DFT results

At the vdW-DF level, GaBN₂ (No. 25) (on the lattice of AlBN2) (remark: doubtful) shows a hole effective mass mh* harmonically averaged over directions of 0.766 m0.